First-principles data

Compound; Case; Functional; Remark; Result
W(110) (clean surface); "Si atom (in SiH; bonded to H, and to 4 W of the surface) of the adsorbed product of the step SiH3* → SiH2* + H* (earlier: SiH4 dissociates at its bond to H), surface coverage 0.88 nm⁻²"; r2SCAN+rVV10; the product may have lower forms; "length of the Si–H bond 1.48 Å; shortest Si–W bond length to the surface 2.47 Å; length of the longest bond from silicon to surface tungsten 3.05 Å; Δz above the uppermost heavy atom of the adsorbate-free surface 1.9 Å"
ruthenium (0001) bearing a complete H adlayer in the fcc positions; Si atom (bonded to H and 2 Cl, and to 3 Ru of the surface) of intact adsorbed SiCl2, surface coverage 0.99 nm⁻²; r2SCAN+rVV10; a bond of the surface opens; "length of the Si–H bond 1.69 Å; length of the Si–Cl bond 2.07 Å; shortest Si–Ru bond length to the surface 2.32 Å; length of the longest bond from silicon to surface ruthenium 2.97 Å; Δz above the uppermost heavy atom of the adsorbate-free surface 2.1 Å"
bare Cu2O(111); "Si atom (in H8NSi3; bonded to 2 H and N, and to O of the surface) of reacted trisilylamine (split into H8NSi3 (on Cu and O) and H (on Cu)), coverage 0.81 per nm²"; r2SCAN+rVV10; "another termination may be more stable; the surface is metastable, as it has a lower form; other products may be lower"; "length of the Si–H bond 1.48 Å; length of the Si–N bond 1.76 Å; adsorbate–surface Si–O bond length 1.63 Å; Δz above the uppermost heavy atom of the adsorbate-free surface 2.0 Å"
(101)-oriented α-cristobalite SiO2 with a single-silanol surface concentration of 4.9 × 10¹⁴ cm⁻²; "Si atom (in CH5O3Si; bonded to H, O and C, and to O of the surface) of the adsorbed product of the step O-SiH2Me* + O3 → O-SiHMe(OOOH)* (earlier: SiH3Me binds at O-H and loses H as H2), surface coverage 0.61 nm⁻²"; r2SCAN+rVV10; the product may have lower forms; "length of the Si–H bond 1.48 Å; length of the Si–O bond 1.67 Å; length of the Si–C bond 1.84 Å; adsorbate–surface Si–O bond length 1.64 Å; Δz above the uppermost heavy atom of the adsorbate-free surface 1.3 Å"